First-principles data

Within hybrid DFT (HSE06), a film, in (101̄1) orientation, of Mn₃Sn₂ (around 9 angstroms thick, outermost tin swapped out for gallium) (remark: doubtful: the result may owe much to the strain of another method's geometry) is found to have an electronic density of states near the Fermi level (within about 0.2 eV) of 0.473 states/eV per atom, a near-EF spin polarization of -30.91 % and a largest atomic spin magnetic moment of 3.820 μB. The (100) surface of Fe3Pt4Ni2 [C2/m] (7.8 Å film) was studied in r2SCAN+rVV10, where its electronic density of states near the Fermi level (within about 0.2 eV) equals 0.687 states/eV per atom and its largest atomic spin magnetic moment equals 3.322 μB. the tetragonal Mg₅Hf₃ (110) surface [P4/mmm] (thickness t = 4.4 Å) was studied in MS0, where its electronic density of states near the Fermi level (within about 0.2 eV) equals 0.776 states/eV per atom. the monoclinic Ni₇Zn₃ (100) surface [C2/m] (thickness t = 12.4 Å) was studied in hybrid DFT (HSE06) (remark: doubtful: the run may have ended in a false, metastable or unconverged electronic or spin state), where its electronic density of states near the Fermi level (within about 0.2 eV) equals 0.198 states/eV per atom, its near-EF spin polarization equals 1.05 % and its largest atomic spin magnetic moment equals 0.910 μB. the orthorhombic TaNb₂Mo₃ (100) surface [Cmm2] (thickness t = 9.6 Å) was studied in r2SCAN+SOC, where its electronic density of states near the Fermi level (within about 0.2 eV) equals 1.016 states/eV per atom. Within DFT (r2SCAN), rhombohedral Sc₄PdNi₃ [R3̄m] is found to have an electronic density of states near the Fermi level (within about 0.2 eV) of 0.658 states/eV per atom. Within HISS, the monoclinic CuP₄ (010) surface [P2₁/c] (thickness t = 7.3 Å) is found to have an electronic density of states near the Fermi level (within about 0.2 eV) of 0.218 states/eV per atom. Within BEEF-vdW, trigonal Hf₃Co₂NiSi₃ [P3m1] is found to have an electronic density of states near the Fermi level (within about 0.2 eV) of 0.298 states/eV per atom. the trigonal Au₅In₂Sb₂ (101̄1) surface [P3̄m1] (thickness t = 13.7 Å) was studied in BEEF-vdW, where its electronic density of states near the Fermi level (within about 0.2 eV) equals 0.448 states/eV per atom. Within DFT (LDA), a (0001) film of Pt2In3 (about 11 Å thick, with Ga for the outermost In) is found to have an electronic density of states near the Fermi level (within about 0.2 eV) of 0.347 states/eV per atom. Within hybrid DFT (HSE06), the rhombohedral HfTa₂MoC₃ (112̄0) surface [R3m] (thickness t = 6.2 Å) is found to have an electronic density of states near the Fermi level (within about 0.2 eV) of 0.389 states/eV per atom. tetragonal MgCo₂B₂ [I4/mmm] was studied in AM05, where its electronic density of states near the Fermi level (within about 0.2 eV) equals 0.284 states/eV per atom. The (100) surface of Zr4TiIn3 [I4/mmm] (10.8 Å film) was studied in DFT (PBEsol), where its electronic density of states near the Fermi level (within about 0.2 eV) equals 1.030 states/eV per atom. The (11-20) surface of PtAgBi6 [R-3] (10.5 Å film) was studied in MGGAC, where its electronic density of states near the Fermi level (within about 0.2 eV) equals 0.469 states/eV per atom. Within vdW-DF-cx, the trigonal Co₂NiCu₃ (112̄0) surface [P3m1] (thickness t = 7.4 Å) is found to have an electronic density of states near the Fermi level (within about 0.2 eV) of 1.017 states/eV per atom, a near-EF spin polarization of -65.95 % and a largest atomic spin magnetic moment of 1.845 μB. the rhombohedral Ba₂Pt₆GaAs (112̄0) surface [R3̄m] (thickness t = 10.0 Å) was studied in DFT (PBEsol), where its electronic density of states near the Fermi level (within about 0.2 eV) equals 0.473 states/eV per atom.